PBEsol run on tungsten palladium silicide WPdSi (space group Pnma) finished: heat of formation = -0.3 eV per atom